Simulation summary

Calculations on orthorhombic LiW (Pmma) with r2SCAN yield a ΔH_f of 0.68 eV per atom.

Calculations on cubic N4Sc3Ti (Pm-3m) with PBE (remark: doubtful) yield a near-Fermi-level density of states (DOS, window half-width ≈ 0.2 eV) of 0.162 states/eV per atom.